First-principles data

| crystal | space group | theory | result |
|---|---|---|---|
| La2MnTiS6 | P2_1/c, monoclinic | r2SCAN | S 3p electron count per atom (filled states) 4.8; DOS-weighted average of E − E_VBM over occupied S 3p states -2.74 eV |
| Cu3Au4Al | I4/mmm, tetragonal | r2SCAN | Cu 3d electron count per atom (filled states) 9.8; DOS-weighted average of E − E_F over occupied Cu 3d states -2.63 eV; Au 5d electron count per atom (filled states) 9.7; DOS-weighted average of E − E_F over occupied Au 5d states -5.15 eV; Al 3p electron count per atom (filled states) 2.6; DOS-weighted average of E − E_F over occupied Al 3p states -4.56 eV |